{"compound": "WS₂", "system": "atomically thin sheet", "method": "r2SCAN+rVV10", "average in-plane Young's modulus of the sheet [N/m]": 151.6}
{"compound": "RhO₂", "system": "atomically thin sheet, biaxial in-plane strain ε = -2%", "method": "PBE", "density of electronic states g(E) within roughly 0.2 eV on either side of the Fermi level [states/eV per atom]": 1.007, "strain energy E_s [meV/atom]": 13.04, "mean normal membrane stress (tension positive) [N/m]": -3.843}